r2SCAN predicts that a disordered solid solution of (Gd$_x$La$_{1-x}$)$_2$CuO$_4$ (x = 0.625) (I4/mmm, No. 139) has an average Gd–O nearest-neighbor distance of 2.28 angstrom and an average La–O nearest-neighbor distance of 2.37 angstrom.

HSE06 predicts that In vacancy in Ag2ZnIn2S5 (Cm) (site 2a at 0.81 0 0.8) (remark: further charges may be stable) has a charge-state transition level (+/−) referenced to the VBM of 0.43 eV, a charge-state transition level (+/−) under the CBM of 0.81 eV, a charge-state transition level (−/3−) referenced to the VBM of 0.85 eV and a charge-state transition level (−/3−) under the CBM of 0.39 eV.

r²SCAN with HSE06 band edges gives the B$_{\mathrm{Y}}$ defect in bixbyite yttrium oxide (8a (0, 0, 0)) (remark: further charges may be stable) a luminescence band width at 300 K for capture of an electron by the defect with charge +1 of 0.64 eV.

DD-RSH-CAM gives the H$_{\mathrm{i}}$ defect in Sc$_{11}$Nb$_3$O$_{24}$ (P1, No. 1) a charge-state transition level (+/0) referenced to the VBM of 4.42 eV, a charge-state transition level (+/0) under the CBM of 1.39 eV, a charge-state transition level (0/−) referenced to the VBM of 4.69 eV and a charge-state transition level (0/−) under the CBM of 1.12 eV.

r2SCAN predicts that the (100) surface of Y12Ni6Pb (Im-3) (ending in 4 Y over Ni) has an E$_{surf}$ of 1.21 J/m2.

r²SCAN+rVV10 with HSE06 band edges gives the H$_{\mathrm{i}}$ defect in ordered MgTe$_{0.5}$S$_{0.5}$ (P3m1, No. 156) (under the most favorable growth conditions for the defect) a formation energy with the Fermi level at midgap of 1.87 eV.

r2SCAN predicts that the (001) ScMgPt$_2$Ga$_4$ surface (Amm2, No. 38) (Sc termination above 2 Ga) has a WF of 3.46 eV.

r²SCAN with HSE06 band edges gives the O$_{\mathrm{i}}$ defect in Ca$_3$(BO$_3$)$_2$ (calcium orthoborate) (R$\bar{3}$c, No. 167) (under the most favorable growth conditions for the defect) an E$_f$(q = +1, E$_F$ = E$_{VBM}$) of 1.87 eV, an E$_f$(q = 0, E$_F$ = E$_{VBM}$) of 2.63 eV, an E$_f$(q = -1, E$_F$ = E$_{VBM}$) of 5.33 eV and an E$_f$(q = -2, E$_F$ = E$_{VBM}$) of 8.19 eV.